Calculated properties

| Compound | Symmetry | Case | Method | Remark | Result | lab value |
|---|---|---|---|---|---|---|
| WVO4 | Cmmm | - | r²SCAN | - | DOS within ~0.2 eV of E_F 0.290 states/eV per atom; spin polarization ratio near the Fermi energy 75.17 %; maximum local spin moment 1.762 μ_B | - |
| hcp Cu | P63/mmc | +0.8% biaxial strain in the (0001) plane | PBE+D3(BJ) | - | DOS within ~0.2 eV of E_F 0.322 states/eV per atom; average band velocity magnitude at E_F 9.946 10⁵ m/s; strain energy per atom 1.033 meV atom⁻¹ | - |
| tetragonal TaVRu2 | P4/mmm | -1.5% biaxial strain in the (001) plane | revTPSS | - | DOS within ~0.2 eV of E_F 0.841 states/eV per atom; average band velocity magnitude at E_F 3.933 10⁵ m/s | - |
| tetragonal LaMnPS | P4/nmm | - | GGA-PBEsol | - | DOS within ~0.2 eV of E_F 0.523 states/eV per atom; spin polarization ratio near the Fermi energy -2.09 %; maximum local spin moment 1.611 μ_B | - |
| ScGe2GaTe5 | P3m1 | - | rev-vdW-DF2 | - | DOS within ~0.2 eV of E_F 0.411 states/eV per atom | - |
| monoclinic AgIn4AuSn4 | C2 | on the lattice of CuIn4AuSn4 | GGA-PBE | - | DOS within ~0.2 eV of E_F 0.453 states/eV per atom | - |
| trigonal BaSrHgAs2 | P3m1 | - | r²SCAN | doubtful | DOS within ~0.2 eV of E_F 0.088 states/eV per atom | - |
| tetragonal CoPdSi4 | P4/mmm | - | GGA-PBEsol | - | DOS within ~0.2 eV of E_F 0.212 states/eV per atom | - |
| L10 NiCu | - | - | GGA-PBE | doubtful | DOS within ~0.2 eV of E_F 1.207 states/eV per atom | - |
| L10 NiFe | - | +1% uniaxial strain along [001] | DFT-LDA | - | DOS within ~0.2 eV of E_F 0.756 states/eV per atom; average band velocity magnitude at E_F 3.814 10⁵ m/s; spin polarization ratio near the Fermi energy -5.44 %; maximum local spin moment 2.268 μ_B; strain energy per atom 0.716 meV atom⁻¹; tension-positive uniaxial stress 2.321 GPa | unstrained Fe0.5Ni0.5 (alloy, Fm-3m): ordered moment = 2.54 μB (single crystal, for Fe, 300 K, disordered, neutron scattering) |
| L12 NiAu3 | - | - | GGA-PBE | doubtful | DOS within ~0.2 eV of E_F 0.639 states/eV per atom; average band velocity magnitude at E_F 4.984 10⁵ m/s | - |
| rhombohedral CrVO3 | R3c | +1.5% shear strain between [1-100] and [11-20] | GGA-PBE | - | DOS within ~0.2 eV of E_F 0.500 states/eV per atom; spin polarization ratio near the Fermi energy -100 %; maximum local spin moment 2.104 μ_B; strain energy per atom 0.594 meV atom⁻¹; shearing stress 1.258 GPa | - |